Simulation summary

According to DFT (PBEsol), the Ni_Si substitutional defect at the coherent heterointerface of C54 TiSi2(001) and α-quartz SiO2(0001) (O-terminated) (1 solute per 0.59 nm², 1:1 surface-cell coincidence, twist 0.1°, SiO2 strain -2.9% and -3.4%, axes set so that a < b < c) (remark: not checked against measurements; an idealized interface, with no sites tried inside the SiO2) has a minimum segregation energy over all sites, relative to a substitutional site in bulk TiSi2 (negative if bound) of -1.57 eV.
According to r2SCAN+rVV10, Pca2_1 HfO2:(Y,Ge) with 12.5% Y and 6.25% Ge on the cation sublattice and 3.12% charge-compensating V_O on the O sublattice (unstressed, disorder represented by a single Hf26Y4Ge2O62 quasirandom cell) (remark: not checked against measurements) has a direction-averaged optical permittivity of 4.54.
At the collision-limit rate theory on PBE0-D3(BJ)//ωB97X-D3(BJ) level, the vapor-phase ligand metathesis of GaH(C2H5)2 with AlH3 giving GaH2(C2H5) and AlH2(C2H5) (remark: not checked against measurements; no saddle was found, and the real rate may be far lower) shows a log10 of an upper bound on the high-pressure-limit rate coefficient in cm³ molecule⁻¹ s⁻¹ at 100 °C of -9.3, a log10 of an upper bound on the high-pressure-limit rate coefficient in cm³ molecule⁻¹ s⁻¹ at 200 °C of -9.3, a log10 of an upper bound on the high-pressure-limit rate coefficient in cm³ molecule⁻¹ s⁻¹ at 300 °C of -9.3 and a log10 of an upper bound on the high-pressure-limit rate coefficient in cm³ molecule⁻¹ s⁻¹ at 400 °C of -9.2.
At the ωB97X-D3(BJ) level, the vapor-phase ligand metathesis of CuI with Al(CH3)2Cl giving CuCl and Al(CH3)2I shows a reaction entropy ΔSr (298 K, 1 bar) of 0.3 J/(mol K) and a zero-point energy correction to the reaction enthalpy of -0.5 kJ mol⁻¹.
At the r2SCAN on r2SCAN+rVV10 geometries level, an I atom (bonded to Zn of the surface; accepting an H bond from O; one of 2 alike) of reacted SiH2I2 (split into SiH2 (on O) and 2 × I (on Zn)) on hydroxylated (0001) slab of wurtzite ZnO (bridging OH: 5.6 nm⁻²) (areal coverage of 0.92 per square nanometer) (remark: the slab has an unscreened polarization field; other products may be lower) shows a net Bader charge of the iodine atom in the ground state of -0.57 e, a final-state partial charge on I from Bader analysis, including the charge of the core hole of 0.10 e and an increase in the adsorbate's Bader electron population with the core hole (an overestimate of the charge transfer) of 0.29.
At the DFT (PBEsol) level, In segregated at the Σ3 (112)[1-10] symmetric tilt grain boundary in fcc Rh (1 solute atom per 0.71 nm²) (remark: only its sign in r2SCAN was checked against measurements) shows a Rice-Wang ΔW_sep per solute, no solute migration to a better surface site after cleavage (< 0 embrittling) of -0.55 eV.
At the DFT (r2SCAN) level, gold diffusing by the vacancy mechanism in ditungsten carbide (W2C) (P-31m) (substitutional on the W site, paired with V_W) (remark: not checked against measurements; activation energies built on it missed their lab check) shows a migration energy along [001] of 3.39 eV, an upper limit on the migration energy for diffusion in all three dimensions of 3.49 eV and an E_saddle,max (solute hops) − E_min (solute–vacancy pair) of 2.48 eV.
According to PBE0-D3(BJ)/SMD//B3LYP-D4, the aqueous cleavage of the Si-O bond of Si(OSiH3)F2-OSiH3 (a cluster model of SiO2) by F⁻ (no further explicit waters, etchant at 1 mol/L, associative path) (remark: this method missed its lab check; no saddle was found, so a constrained structure stands in for it; in ωB97M-V/SMD it lies below a neighboring minimum, so is no barrier from that side; with so few waters the separated reactants lie too high, so the etchant seems too reactive) has a ΔG of TS2 vs. separated reactants (Si–O cleavage, 25 °C) of 30.0 kJ mol⁻¹.
At the DFT (r2SCAN) level, carbon incorporated on the oxygen sublattice neighboring tungsten incorporated on the hafnium sublattice (C_O–W_Hf) in ordered Hf0.5Zr0.5O2 (Pc) (polar orthorhombic phase, alternating Hf/Zr (001) layers, charge state 0, O site coordinated by 2 Hf (2.04–2.13 Å) and 1 Zr (2.17 Å)) shows a Q_Hf (Bader, single atom at r = 3.0 Å from the defect centre) of 2.59 e, a Q_O (Bader, single atom at r = 3.0 Å from the defect centre) of -1.32 e, a Q_O (Bader, single atom at r = 3.1 Å from the defect centre) of -1.32 e, a Q_O (Bader, single atom at r = 3.2 Å from the defect centre) of -1.32 e, a Q_O (Bader, single atom at r = 3.3 Å from the defect centre) of -1.32 e and a Q_O (Bader, single atom at r = 3.4 Å from the defect centre) of -1.34 e.
According to r2SCAN molecular dynamics, one impact of a neutral 25 eV Kr atom on siloxane-bridged bare quartz SiO2(0001) (α phase) (incident along the normal, aimed at a point 0.1 Å from the highest Si atom, on a line that passes 1.57 Å from O at the top and 1.51 Å from O 0.1 Å below the top, slab at 0 K, depths below the host's highest atom, negative above it) (remark: one trajectory, not a mean) has a change in potential energy ΔU at t = 1.3 fs of -0.03 eV, a change in potential energy ΔU at t = 9.8 fs of 0.14 eV, a change in potential energy ΔU at t = 18.4 fs of 1.56 eV, a change in potential energy ΔU at t = 29.1 fs of 8.59 eV, a change in potential energy ΔU at t = 35 fs of 13.18 eV and a change in potential energy ΔU at t = 64.9 fs of 12.40 eV.
According to DFT (r2SCAN), an O atom (bonded to 2 Ga and 2 Zn; 3.64 Å from the defect) at interstitial H (charge -1; as H on metal; nearest metals Zn at 1.6 Å, Zn at 1.8 Å, Ga at 2.9 Å, Zn at 3.2 Å and Zn at 3.3 Å) in non-crystalline Ga-Zn oxide of metal composition Ga:Zn = 1:1 (remark: not checked against measurements; a learned potential made the glass; usually not the lowest form at this charge; without the cell's charged background, about 0.2 eV higher per unit of positive charge; with the core hole its sign may differ) has an O 1s XPS binding energy shift (initial-state approximation) referenced to the mean of all O sites in the defect-free film of 0.58 eV and an initial-state chemical shift of the O 1s XPS binding energy from the same atom's defect-free value of 0.14 eV.
According to HSE06 ΔSCF, a Zr atom (bonded to 2 F at 2.04 to 2.15 Å and 5 O at 2.04 to 2.16 Å; bonded to the added F; 1.6 Å into the orthorhombic Hf0.5Zr0.5O2 from the interface) at an O vacancy with added 2 F (charge 0; 0.7 Å into the orthorhombic Hf0.5Zr0.5O2 from the interface) in a stack of layer of (100)-oriented o-Hf0.5Zr0.5O2 with an amorphous SiO2 underlayer (remark: atoms' shifts narrowly missed their lab check; one small model of the interface; the alloy is an ordered stand-in) has a ΔBE (Zr 3d, same atom, with defect minus without) of 0.64 eV.
At the HSE06 on r2SCAN geometries level, an O atom (bonded to 3 Ga at 1.84 to 1.91 Å) in non-crystalline In-Ga oxide of metal composition In:Ga = 1:2 (quenched structure 8, no defects) (remark: such values missed their lab check; a learned potential made the glass) shows a ¹⁷O quadrupole coupling constant (C_Q) of 6.00 MHz.
According to hybrid DFT (HSE06), carbon incorporated on the oxygen sublattice neighboring carbon incorporated on the oxygen sublattice (C_O–C_O) in corundum (alumina) (ground-state configuration in each charge state) (remark: not checked against measurements) has a minimum principal component of the elastic dipole tensor, charge state +2, Fermi level at the valence band maximum (positive for expansion) of 7.4 eV, an intermediate principal double-force moment of the defect (elastic dipole, positive = expansive), charge +2, Fermi level at the top of the valence band of 15.1 eV and a highest elastic dipole principal value for the defect with charge +2, Fermi level at the top of the valence band (expansion positive) of 31.1 eV.
At the B3LYP-D4/C-PCM with 12 explicit outer waters level, aqueous [As(C4H3O6)(OH)]⁻ (trigonal pyramidal, singlet, ligand bound by 1 alcohol O and 1 carboxyl O, protonated at alcohol O; ligand, in any protonation state: L-tartrate) shows a mean bond length from As to the ligand's alcohol O of 1.829 angstrom, an average bond distance between As and the carboxyl O of the ligand of 1.909 angstrom, a mean As–O(hydroxo) distance of 1.784 angstrom, a number of solute–H···OH₂ hydrogen bonds to the outer waters of 0.00 and a total number of HBs accepted from the outer solvating waters of 7.
According to G0W0@ωB97X-D3(BJ)//ωB97X-D3(BJ), gaseous Fe(acac)2 (name: bis(acetylacetonato)iron) (remark: not checked against measurements) has an ionization energy of occupied level 37, counted from the highest, degenerate levels grouped of 23.8 eV, an ionization energy of occupied level 38, counted from the highest, degenerate levels grouped of 24.5 eV and an ionization energy of occupied level 39, counted from the highest, degenerate levels grouped of 31.3 eV.
According to optB86b-vdW on r2SCAN geometries, In migration by the vacancy mechanism in Ti2N (P42/mnm) (on Ti's site, paired with a vacancy of Ti) (remark: the same calculation in r2SCAN missed its lab check) has an Ea for diffusion at constant cv of 1.16 eV.
According to DFT (PBEsol), perovskite BaTiO3 with 1 Zn for Ti and 2 Nb for Ti in 8 formula units (lowest arrangement found, stress-free, space group Cm, pseudocubic axes a ≤ b ≤ c) (remark: not checked against measurements; the cell is polar, so this may be a frozen ferroelectric's response; includes local shifts around the defects) has a P_ion (formal charges) of 17.3 μC/cm².
According to a mean-field microkinetic model on r2SCAN+rVV10//rev-vdW-DF2 (worse than guessing on published processes), thermal ALD of ZrAl3 on Al-terminated D023-ZrAl3(110) from Zr(N(CH3)2)4, then Al(CH3)3, then H2 (doses: 10 Pa for 2 s then 100 Pa for 10 s then 100 Pa for 10 s, with 5 s purges) (remark: this model missed its lab check; growth from the precursor alone may be false; the model has no sink for the precursor's carbon, so any that stays limits growth; saturation is unsure, as dense layers rebuild the surface; no growth of ZrAl3, with solid AlN favoured; that may be false, as this functional puts deposition too far uphill) has a net Al atom uptake per ALD cycle at 100 °C of 0.00 atoms/nm² and a net Zr atom uptake per ALD cycle at 100 °C of 0.00 atoms/nm².
According to DFT (r2SCAN), an excess Li atom in non-crystalline Ni60Nb40 (relaxation started from the biggest holes in the network, averaged over sites) (remark: a learned potential made the glass) has a q_Bader(Li) at the energy minimum of 0.80 e, a VB(Li), relaxed site of 2.6 Å3, a local magnetic moment of Li in the relaxed position of 0 Bohr magnetons and a nearest-neighbor distance of Li in the relaxed structure of 2.20 angstrom.
According to PBEsol ΔSCF on HSE06 geometries, an O atom (bonded to 1 Si at 1.64 Å and 2 Hf at 2.30 to 2.31 Å; 3.3 Å from the defect's centre; 0.9 Å into the amorphous HfO2 from the interface) at interstitial H (charge +1; 0.9 Å into the amorphous SiO2 from the interface) in a stack of all-amorphous HfO2-on-SiO2 stack (remark: atoms' shifts narrowly missed their lab check; one small model of the interface) has an O 1s BE shift (reference: mean peak position inside the amorphous HfO2, defect absent) of 0.92 eV, an O 1s initial-state shift with respect to the average binding energy in the interior of the amorphous HfO2 without the defect of 0.44 eV and an O 1s final-state shift, referenced to the mean peak position in the interior of the pristine amorphous HfO2 of 0.48 eV.
At the rev-vdW-DF2 level, the SnSSe-on-ZrSe2 bilayer, with the SnSSe layer ordered Se-Sn-S upward, going from AbC AbC to AbC BcA stacking by sliding (site order bottom to top, uppercase = anion, coherently strained layers) (remark: not checked against measurements) shows a unit cell length a of 3.763 angstrom, a change in the electrostatic potential step (top vacuum minus bottom vacuum) of -82.2 mV and a magnitude of ΔP_2D/2 on switching (out-of-plane dipole per unit area) of 0.364 pC/m.
According to rev-vdW-DF2, the reaction Ir(MeCp)(cod)* + O* → Ir(cyclo[C(CH2)CHCHCHCH])(cod)* + OH* on Ir(211) precovered with 7.7 O per nm² (1.82 nm² cell, cod: 1,5-cyclooctadiene) (remark: this method missed its lab check on clean surfaces' barriers; an adsorbed state may be short-lived) has an E_act vs. separately adsorbed reactants of 1.17 eV.
According to r2SCAN+rVV10, the etch step (*Ge)(*GeF)GeF2 + HF(g) → (*Ge)GeF3 + *GeHF (HF breaking the Ge-Ge chain bond; once the site has reacted with 1 F2) on Ge(110) with a monolayer of F (one on each outermost Ge atom) (lateral cell size: 1.36 nm²) (remark: not checked against measurements) has an adsorption energy E_ads before reaction (negative = exothermic) of -0.47 eV and a ΔE (separated reactants → product) of -0.51 eV.